Computed values

DFT (PBEsol) predicts that ruthenium monosilicide (RuSi) (space group Pm-3m, No. 221) (under [111] uniaxial tensile stress) (remark: not checked against measurements; in r2SCAN an instability sets in before the peak) has a critical engineering strain εc at peak tensile stress of 27.5 %.
DFT (r2SCAN) gives NiSi (space group Pnma) (MnP-type structure, axes b < a < c, in tension along [101], other stresses relaxed) (remark: not checked against measurements; not well converged with the k-mesh, so an early peak may not be real; the crystal gives way abruptly) a critical engineering strain εc at peak tensile stress of 3.8 %.